compound	space group	case	method	remark	result
BaAg2TiF8	P2/m	electrons	HSE06 + SOC	The electrons are so heavy that they may hop rather than move in bands, which the calculation assumes	thermopower at 600 K for a doping level of 1e+18 cm⁻³ -799 μV/K; thermopower at 600 K for a doping level of 1e+19 cm⁻³ -600 μV/K; thermopower at 600 K for a doping level of 1e+20 cm⁻³ -402 μV/K; thermopower at 600 K for a doping level of 1e+21 cm⁻³ -208 μV/K
Mg2Ga2Se5	P-3m1	-	r2SCAN + SOC	The undoped crystal's own electrons and holes change the coefficient by 10 μV/K or more up to 10¹⁸ per cm³ at 900 K, and the second set's often at heavier doping and lower temperature too. Those values hang on the gap, and on giving electrons and holes the same relaxation time. r2SCAN usually makes a gap too narrow. HSE06 gives these bands a gap of 1.24 eV	conductivity-to-relaxation-time ratio (undoped, a direction, 600 K) 0.0016 ×10¹⁸ per Ω m s; conductivity-to-relaxation-time ratio (undoped, a direction, 900 K) 0.043 ×10¹⁸ per Ω m s; intrinsic σ/τ along c at 600 K 0.00067 ×10¹⁸ per Ω m s; intrinsic σ/τ along c at 900 K 0.016 ×10¹⁸ per Ω m s
monoclinic Mg2Te3O8	C2/c	holes	HSE06 + SOC	-	thermopower at 900 K for a doping level of 1e+18 cm⁻³ 759 μV/K; thermopower at 900 K for a doping level of 1e+19 cm⁻³ 561 μV/K; thermopower at 900 K for a doping level of 1e+20 cm⁻³ 363 μV/K; thermopower at 900 K for a doping level of 1e+21 cm⁻³ 167 μV/K
orthorhombic chromium disilicide	Fddd	at T = 600 K	r2SCAN meta-GGA	-	lattice thermal conductivity κ_L of an individual 100 nm crystallite along the a axis 11 W/mK; grain-interior phonon thermal conductivity parallel to b at 100 nm grain size 8.9 W/mK; intragrain lattice thermal conductivity along c for a grain size of 100 nm 12 W/mK
Li2Co(SO4)2	P21/c	-	r2SCAN+U	-	vibrational Helmholtz free energy at 50 K 93 meV atom⁻¹; vibrational Helmholtz free energy at 100 K 92 meV atom⁻¹; vibrational Helmholtz free energy at 200 K 84 meV atom⁻¹; vibrational Helmholtz free energy at 298 K 71 meV atom⁻¹; vibrational Helmholtz free energy at 600 K -2 meV atom⁻¹; vibrational Helmholtz free energy at 1000 K -149 meV atom⁻¹
half-Heusler MgCuBi	F-43m	-	HSE06 + SOC	-	S (undoped, 300 K) -3 μV/K; S (undoped, 600 K) -5 μV/K; S (undoped, 900 K) -8 μV/K
hexagonal Sc5Ge3	P6_3/mcm	-	r2SCAN meta-GGA	-	phonon energy at which the cumulative resistivity at 77 K reaches 50% of its total 16 meV
orthorhombic DyAsS	Pnma	electrons as charge carriers	HSE06 hybrid DFT	-	highest power factor normalised by the relaxation time at room temperature 27 ×10¹⁰ W/(m K² s); highest power factor normalised by the relaxation time at 600 K 57 ×10¹⁰ W/(m K² s); highest power factor normalised by the relaxation time at 900 K 83 ×10¹⁰ W/(m K² s)
lanthanum zirconium oxide pyrochlore	-	electrons as charge carriers	r2SCAN + SOC	-	thermopower at room temperature for a doping level of 1e+18 cm⁻³ -518 μV/K; thermopower at room temperature for a doping level of 1e+19 cm⁻³ -322 μV/K; thermopower at room temperature for a doping level of 1e+20 cm⁻³ -151 μV/K; thermopower at room temperature for a doping level of 1e+21 cm⁻³ -86 μV/K
CaSn4Te5	Immm	-	r2SCAN and r2SCAN+rVV10	-	electronic part of the relative permittivity (ε_el) 30.3; refractive index 5.51; birefringence magnitude 1.130; normal-incidence reflectance below the band gap 0.480; α_e 69.1 Å³ per formula unit; highest longitudinal-optic (LO) polar mode frequency 184 1/cm
tetragonal MgGaAlS4	I-4	-	r2SCAN meta-GGA	-	static k value 7
monoclinic Ga7BN8	Cm	-	r2SCAN meta-GGA	-	Ga RMS displacement per axis at 298 K 0.057 Å; B RMS displacement per axis at 298 K 0.066 Å; N RMS displacement per axis at 298 K 0.060 Å
orthorhombic MnScAlS4	Imma	-	r2SCAN meta-GGA	-	Mn RMS displacement per axis at 0 K 0.053 Å; Sc RMS displacement per axis at 0 K 0.048 Å; Al RMS displacement per axis at 0 K 0.051 Å; S RMS displacement per axis at 0 K 0.051 Å
rhombohedral Ca2SeS	R-3m	-	r2SCAN meta-GGA	-	average self-force constant of Ca 83 N/m; average self-force constant of Se 91 N/m; average self-force constant of S 85 N/m
tetragonal SrCaF4	P4/mmm	-	r2SCAN meta-GGA	-	rms thermal displacement of Sr atoms parallel to c at 298 K 0.079 Å; Sr RMS displacement ⊥ c at 298 K 0.079 Å; rms thermal displacement of Ca atoms parallel to c at 298 K 0.083 Å; Ca RMS displacement ⊥ c at 298 K 0.084 Å; rms thermal displacement of F atoms parallel to c at 298 K 0.097 Å; F RMS displacement ⊥ c at 298 K 0.100 Å
orthorhombic CdZn3Se4	Amm2	-	r2SCAN+rVV10	-	formation energy from the elements -0.8 eV/atom